PBEsol predicts that the (001) surface of triclinic IrTe2 (space group P-1) (8.5 Å film) has a γ_surf of 0.7 J m⁻².

LDA predicts that the (100) surface of NaFe2Sb2 (space group I4/mmm) (3.5 Å film) (remark: doubtful: it includes the strain energy of another functional's geometry) has a γ_surf of 0.9 J m⁻².

r2SCAN gives the (010) surface of ScPb2BiO6 (space group P21/c) (8.8 Å film) a γ_surf of 1.0 J m⁻².

PET-OMAD-S (machine-learned potential) predicts that the (10-10) surface of Ba2YS3 (space group P-3m1) (14.4 Å film) has a γ_surf of 0.7 J m⁻².

LDA predicts that the rhombohedral Al2Nb2Ti3(0001) surface (space group R-3m, #166) (13.3 Å slab) has a γ_surf of 2.7 J m⁻².

r2SCAN gives the (110) surface of RhSn4 (space group Ccce) (11.1 Å film) a γ_surf of 0.7 J m⁻².

LDA gives the rhombohedral IrBa(11-20) surface (space group R-3m, #166) (6.5 Å slab) (remark: doubtful: it includes the strain energy of another functional's geometry) a γ_surf of 1.0 J m⁻².

HSE06 predicts that the (100) surface of Sc3SnO (space group P4/mbm) (6.2 Å film) (remark: doubtful: it includes the strain energy of another functional's geometry) has a γ_surf of 1.3 J m⁻².

PBEsol gives the tetragonal MnNb8(100) surface (space group I4/mmm, #139) (9.7 Å slab) a γ_surf of 2.6 J m⁻².

r2SCAN predicts that the (100) surface of CuGa2AsTe2 (space group I-4m2) (10.4 Å film) has a γ_surf of 0.5 J m⁻².

PET-OMAD-S (machine-learned potential) gives the tetragonal ordered Hf0.8Ti0.2Zn(110) surface (space group P4/mmm, #123) (6.8 Å slab) a γ_surf of 1.9 J m⁻².

r2SCAN+SOC gives the tetragonal Cu2Nb(100) surface (space group I4/mmm, #139) (5.4 Å slab) a γ_surf of 2.3 J m⁻².

PBEsol gives the monoclinic LaAcS4(010) surface (space group Cm, #8) (7.7 Å slab) a γ_surf of 0.6 J m⁻².

PBEsol predicts that the orthorhombic RuNb3(001) surface (space group Cmcm, #63) (6.8 Å slab) has a γ_surf of 2.7 J m⁻².

MEAM (force field) predicts that the (110) surface of VPt (space group P4/mmm) (13.2 Å film) has a γ_surf of 2.8 J m⁻².

r2SCAN gives the (010) surface of In2ZrF6 (space group C2/m) (15.5 Å film) a γ_surf of 0.2 J m⁻².

HSE06 gives the monoclinic Au6HfMg5(100) surface (space group C2/m, #12) (7.0 Å slab) (remark: doubtful: it includes the strain energy of another functional's geometry) a γ_surf of 0.9 J m⁻².

PBEsol predicts that the rhombohedral ordered Mg0.2Hg0.8Te(010) surface (space group R3m, #160) (9.2 Å slab) has a γ_surf of 0.2 J m⁻².

MACE-MPA-0+D3(BJ) (machine-learned potential) predicts that the monoclinic Y2Ba2O5(010) surface (space group C2/m, #12) (6.4 Å slab) has a γ_surf of 1.0 J m⁻².

HSE06 gives the orthorhombic Ag2SbS3(100) surface (space group Imm2, #44) (9.2 Å slab) (remark: doubtful: it includes the strain energy of another functional's geometry) a γ_surf of 0.1 J m⁻².

PBEsol predicts that the monoclinic Sc4BBr3Cl2(010) surface (space group C2/m, #12) (5.4 Å slab) has a γ_surf of 1.0 J m⁻².

HSE12s gives the trigonal V7Ti5(10-10) surface (space group P-3m1, #164) (8.6 Å slab) (remark: doubtful: it includes the strain energy of another functional's geometry) a γ_surf of 1.9 J m⁻².

r2SCAN gives the tetragonal Cr2LaP2(101) surface (space group I4/mmm, #139) (7.1 Å slab) (remark: doubtful) a γ_surf of 1.2 J m⁻².

rev-vdW-DF2 gives the tetragonal AuRh2Zr2(100) surface (space group P4/mbm, #127) (7.3 Å slab) (remark: doubtful: it includes the strain energy of another functional's geometry) a γ_surf of 2.1 J m⁻².